Formula	Symmetry	Case	Functional	Remark	Theoretical E$_g$ [eV]	observed
AgRhPdZn	F$\bar{4}$3m, No. 216	-	DFT-PBEsol	-	0.00	-
delta-Sb$_2$Te	-	+0.75% biaxial strain in the (10-10) plane	LDA+SOC	-	0.00	-
Lu$_3$YO	Pm$\bar{3}$m, No. 221	at 0.5 GPa	DFT-HSE06	-	0.00	-
CsK4CuO2Se	P4/mmm	+0.75% uniaxial strain along [001]	HISS	-	3.09	-
Ba$_2$MgAgAu$_4$Zn$_4$	C2/m, No. 12	-	HISS	-	0.00	-
InGaPSb	P3m1	-3% biaxial strain in the (0001) plane	DFT-HSE06	-	0.00	-
barium fluorogermanate	R$\bar{3}$m, No. 166	on the lattice of BaSiF6	PBEsol+D3	-	5.98	-
GaAl2As3	I-4m2	at 3 GPa	GW (G0W0 from r²SCAN)	-	1.97	-
Ni$_6$GeSi$_2$	P$\bar{6}$2m, No. 189	-	HISS	doubtful: it relaxed to a cell whose proportions differ from the given one's by over 8%	0.00	-
MgLa2SnO6	R-3	-	PBEsol+D3(BJ)	-	4.20	-
Pt$_2$NiIn	P4/mmm, No. 123	-	PBEsol+DMFT	-	0.00	-
In$_3$Ga$_2$Al$_2$As$_7$	R3m, No. 160	on the lattice of In3Ga2Al2P7	DFT-PBEsol	-	0.46	-
BaRh$_2$Zn	C2/m, No. 12	-	HISS	-	0.00	-
barium nickel trioxide	P6$_3$mc, No. 186	-	PBEsol+SOC	-	1.02	-
Ti$_3$Pt	P6$_3$/mmc, No. 194	-	HSE12s	-	0.00	Ti3Pt (A15, Pm-3n): band gap 0 eV (a metal, no gap)
InAl$_3$N$_4$	Amm2, No. 38	-	DFT-PBEsol	-	1.89	-